DFT results

wurtzite AlN alloyed with Mg and W at 6.25% and 2.08% of the cation sites, respectively, zero stress, single Al44Mg3WN48 SQS, homogeneous polarization switching via the nonpolar h-BN-like phase by r2SCAN (remark: the same calculation in r2SCAN+rVV10 missed its lab check; real films switch at far lower fields) → intrinsic switching field from the maximum slope of the energy path, forward 26.2 MV/cm, E_c (intrinsic, max. path slope, backward) 27.6 MV/cm
polar Pca2₁ Hf0.5Zr0.5O2 with cation-site fractions of 6.25% Zn and 6.25% W, fully relaxed, one Hf14Zr14Zn2W2O64 SQS, uniform switching through the tetragonal P4_2/nmc structure by r2SCAN (remark: the same calculation in r2SCAN+rVV10 missed its lab check; real films switch at far lower fields) → intrinsic switching field from the maximum slope of the energy path, forward 9.3 MV/cm, E_c (intrinsic, max. path slope, backward) 12.1 MV/cm
vacancy-compensated Sr-doped Pca2₁ ZrO2, Sr on 6.25% of cation sites and vacancies on 3.12% of O sites, (001) film, +2% biaxial strain, Zr30Sr2O62 SQS cell, homogeneous polarization switching via Pbcm with O crossing the cation planes by LDA (remark: the same calculation in r2SCAN+rVV10 missed its lab check; real films switch at far lower fields) → intrinsic switching field from the maximum slope of the energy path, forward 15.0 MV/cm, E_c (intrinsic, max. path slope, backward) 15.0 MV/cm
polar o-Hf0.5Zr0.5O2 co-doped with cation-site Y (12.5%) and anion-site F (6.25%), fully relaxed, one Hf14Zr14Y4O60F4 SQS, uniform shift-across (SA) switching path through Pbcm, O passing through the cation planes by r2SCAN (remark: the same calculation in r2SCAN+rVV10 missed its lab check; real films switch at far lower fields) → intrinsic switching field from the maximum slope of the energy path, forward 16.2 MV/cm, E_c (intrinsic, max. path slope, backward) 15.7 MV/cm
polar orthorhombic ZrO2 (Pca2₁) with N on 3.12% of anion sites, charge-compensated by vacancies on 1.56% of O sites, Zr32O61N2 supercell of a (001) film at -2% biaxial strain, uniform switching path where polar and spacer layers trade places in function by LDA (remark: the same calculation in r2SCAN+rVV10 missed its lab check; real films switch at far lower fields) → intrinsic switching field from the maximum slope of the energy path, forward 13.0 MV/cm, E_c (intrinsic, max. path slope, backward) 8.8 MV/cm
vacancy-compensated Lu-doped Pca2₁ Hf0.5Zr0.5O2, Lu on 6.25% of cation sites and vacancies on 1.56% of O sites, (111) film, -2% biaxial strain, Hf15Zr15Lu2O63 SQS cell, homogeneous polarization switching via Pbcm with O crossing the cation planes by r2SCAN+rVV10 (remark: this method missed its lab check; real films switch at far lower fields) → intrinsic switching field from the maximum slope of the energy path, forward 16.2 MV/cm, E_c (intrinsic, max. path slope, backward) 14.6 MV/cm
polar Pca2₁ ZrO2 with cation-site fractions of 6.25% Al and 6.25% Ta, ε = 0% (biaxial), (001) film, Zr28Al2Ta2O64 SQS supercell, uniform P reversal along the tetragonal-mediated path by r2SCAN+rVV10 (remark: this method missed its lab check; real films switch at far lower fields) → intrinsic switching field from the maximum slope of the energy path, forward 7.4 MV/cm, E_c (intrinsic, max. path slope, backward) 8.4 MV/cm
polar o-phase of ZrO2 (Pca2₁), (011) film, biaxial strain ε = -3%, uniform switching, spacer layer becoming polar and polar layer becoming spacer by r2SCAN+rVV10 (remark: this method missed its lab check; real films switch at far lower fields) → intrinsic switching field from the maximum slope of the energy path, forward 8.6 MV/cm, E_c (intrinsic, max. path slope, backward) 8.6 MV/cm